DFT results

| Crystal | Symmetry | Case | Method | Remark | Result |
|---|---|---|---|---|---|
| monoclinic HfO2 | P2_1/c | H–Ba defect pair (H_i–Ba_Hf) | DFT-r2SCAN | the host may rearrange around Ba_Hf–H_i(+1) | metastable (+1/0) charge transition level above the VBM 0.55 eV |
| monoclinic ZrO2 | P2_1/c | vacancy–Ta defect pair (V_O–Ta_Zr) | PBE0 | - | metastable (-1/-2) charge transition level above the VBM 5.57 eV; metastable (-2/-3) charge transition level above the VBM 5.57 eV |
| α-Al2O3 | R-3c | C on Al's site next to C on Al's site | DFT-HSE06 | C_Al–C_Al(-4) may not be converged | metastable (-3/-4) charge transition level above the VBM 5.90 eV; metastable (-3/-4) charge transition level below the CBM 2.20 eV; metastable (-4/-5) charge transition level above the VBM 7.75 eV; metastable (-4/-5) charge transition level below the CBM 0.36 eV |
| gallium nitride (GaN) | - | vacancy–Mg defect pair (V_N–Mg_Ga) | DFT-r2SCAN | - | metastable (+2/+1) charge transition level above the VBM 0.20 eV; metastable (+1/0) charge transition level above the VBM 0.23 eV |